With DFT (r2SCAN), we obtain for CrFeCoGa (F-43m) (on the lattice of CrFeCoSi) (remark: doubtful: the cells may be in different spin or electronic states, so their differences needn't come from the stated change) a lowest optical phonon at the zone centre (negative if imaginary) of 241.2 cm⁻¹.
Calculations on ZrTiZn (I4mm) with PET-MAD-S 1.6 (machine-learned potential) yield a lowest optical phonon at the zone centre (negative if imaginary) of 159.4 cm⁻¹.
With DFT (PBEsol), we obtain for Sr₄ZnIn (P4/mmm) a lowest optical phonon at the zone centre (negative if imaginary) of 35.51 cm⁻¹, a resistivity from phonons at 300 K (in the basal plane) of 34.21 μΩ cm, a resistivity from phonons at 300 K (along c) of 36.56 μΩ cm, an electron-phonon coupling constant λ of 0.279 and an electrons' mean free path at 300 K of 7.358 nm.
With HSEsol, we obtain for FePt₂Ni (P4/mmm) a lowest optical phonon at the zone centre (negative if imaginary) of 108.5 cm⁻¹.
Calculations on TiAu₅ (Cmmm) (at 10 GPa) with CHGNet 0.3.0 (machine-learned potential) yield a lowest optical phonon at the zone centre (negative if imaginary) of 50.74 cm⁻¹.
With DFT (PBEsol), we obtain for MgLaNi₂P₂ (P3̄m1) (-1.5% biaxial strain in the (11-20) plane) a lowest optical phonon at the zone centre (negative if imaginary) of 123.8 cm⁻¹.
Calculations on Ca₄Pd₄ZnHg (C2/m) with DFT (PBEsol) yield a lowest optical phonon at the zone centre (negative if imaginary) of 45.04 cm⁻¹.
With DFT (PBEsol), we obtain for Rb₂SrOsO₆ (Fm3̄m) a lowest optical phonon at the zone centre (negative if imaginary) of 68.20 cm⁻¹.
With DFT (PBEsol), we obtain for MgZnSeTe (Cc) a lowest optical phonon at the zone centre (negative if imaginary) of 58.07 cm⁻¹, a mean electronic relative permittivity of 6.602 and a long-wavelength refractive index (mean over directions) of 2.570.
With HSE06+D3, we obtain for LaH2Br (R-3m) a lowest optical phonon at the zone centre (negative if imaginary) of 40.53 cm⁻¹.
With DFT (r2SCAN), we obtain for HfO₂ (Pca2₁) (-0.5% uniaxial strain along [100]) a lowest optical phonon at the zone centre (negative if imaginary) of 122.4 cm⁻¹, a mean lattice thermal conductivity at 300 K of 12.08 W/(m K) and a mean lattice thermal conductivity at 300 K with a single isotope of each element of 12.12 W/(m K). Experimentally, unstrained HfO2 (phase not stated) has a thermal conductivity of 1.73 W/(m K) (ceramic, density 9.0 g/cm3).
Calculations on AgZnSH (R-3m) (on the lattice of NaZnSH) with DFT (PBEsol) yield a lowest optical phonon at the zone centre (negative if imaginary) of -134.2 cm⁻¹, a mean electronic relative permittivity of 8.698, a long-wavelength refractive index (mean over directions) of 2.949 and a birefringence (extraordinary less ordinary index) of 0.055.
Calculations on Ta2O5 (Cmmm) with DFT (r2SCAN) yield a lowest optical phonon at the zone centre (negative if imaginary) of -33.77 cm⁻¹.
With rVV10, we obtain for TaPt₂SSe₅ (P3m1) a lowest optical phonon at the zone centre (negative if imaginary) of 20.73 cm⁻¹.
Calculations on SrLaCo₂N₂ (P4̄m2) with hybrid DFT (HSE06) (remark: doubtful: a missing or small moment may come from starting with too little spin, or none) yield a lowest optical phonon at the zone centre (negative if imaginary) of 96.62 cm⁻¹.
Calculations on delta′-NbN (P6₃/mmc) (+0.5% biaxial strain in the (11-20) plane) with PET-OMat-S (machine-learned potential) yield a lowest optical phonon at the zone centre (negative if imaginary) of 180.4 cm⁻¹.
With DFT (r2SCAN), we obtain for SiGe (P3m1) a lowest optical phonon at the zone centre (negative if imaginary) of 67.51 cm⁻¹.
With revPBE0+SOC, we obtain for MgHfF6 (R-3) a lowest optical phonon at the zone centre (negative if imaginary) of 38.28 cm⁻¹.
Calculations on AlBP₂ (R3m) (at 6 GPa) with DFT (PBEsol) yield a lowest optical phonon at the zone centre (negative if imaginary) of 115.9 cm⁻¹.
Calculations on GaAl₄N₅ (Immm) with DFT (PBEsol) yield a lowest optical phonon at the zone centre (negative if imaginary) of 166.3 cm⁻¹, a mean electronic relative permittivity of 5.613, a mean lattice thermal conductivity at 300 K of 27.96 W/(m K), a mean lattice thermal conductivity at 300 K with a single isotope of each element of 28.11 W/(m K) and a long-wavelength refractive index (mean over directions) of 2.369.
With DFT (PBEsol), we obtain for elpasolite-type Cs₂NaAlF₆ (+1% biaxial strain in the (001) plane) a lowest optical phonon at the zone centre (negative if imaginary) of 79.79 cm⁻¹.
Calculations on Y₄In₃GaSe₂ (Pm) with PET-OMat-S (machine-learned potential) yield a lowest optical phonon at the zone centre (negative if imaginary) of 58.53 cm⁻¹.
Calculations on InFeVBr₆ (P312) with DFT (r2SCAN) (remark: not the ground state; doubtful: the run may have ended in a false, metastable or unconverged electronic or spin state) yield a lowest optical phonon at the zone centre (negative if imaginary) of -360.5 cm⁻¹.
With DFT (PBEsol), we obtain for Be₂Zn₂SeTe₃ (Cm) a lowest optical phonon at the zone centre (negative if imaginary) of 48.85 cm⁻¹, a mean electronic relative permittivity of 7.992 and a long-wavelength refractive index (mean over directions) of 2.827.
Calculations on stannite Cu₂CdSnS₄ (I4̄2m) (+2.4% uniaxial strain along [001]) with PET-OMAD-S (machine-learned potential) yield a lowest optical phonon at the zone centre (negative if imaginary) of 61.42 cm⁻¹.
Calculations on Ti3InN (Pm-3m) (-2% biaxial strain in the (001) plane) with vdW-DF3-opt1 yield a lowest optical phonon at the zone centre (negative if imaginary) of 163.5 cm⁻¹.
Calculations on Mg₂BeHgS₄ (R3m) with DFT (PBEsol) yield a lowest optical phonon at the zone centre (negative if imaginary) of 15.69 cm⁻¹.
With DFT (r2SCAN), we obtain for alpha-PbO₂ (Pbcn) (+1% uniaxial strain along [100]) a lowest optical phonon at the zone centre (negative if imaginary) of 82.05 cm⁻¹.
Calculations on Ca₂Ge₄AsP₃ (Pm) (+4.5% shear strain between [010] and [001]) with rVV10 yield a lowest optical phonon at the zone centre (negative if imaginary) of 63.43 cm⁻¹.
Calculations on LaHBrI (R3m) (on the lattice of LaFBrI) with r2SCAN+D3(BJ) yield a lowest optical phonon at the zone centre (negative if imaginary) of 78.42 cm⁻¹.
Calculations on WMo₂ (P1̄) (+1.5% biaxial strain in the (010) plane) with EAM (force field) yield a lowest optical phonon at the zone centre (negative if imaginary) of 114.4 cm⁻¹.
Calculations on Au₅Ag (Cmmm) (-1% uniaxial strain along [010]) with DFT (r2SCAN) yield a lowest optical phonon at the zone centre (negative if imaginary) of 62.97 cm⁻¹.